DFT results

Y8ZnP3Te4 [R-3m] | r2SCAN+rVV10 | mean Bader effective charge Q_B of Y 1.72 e | mean Bader effective charge Q_B of Zn -1.95 e | mean Bader effective charge Q_B of P -2.04 e | mean Bader effective charge Q_B of Te -1.42 e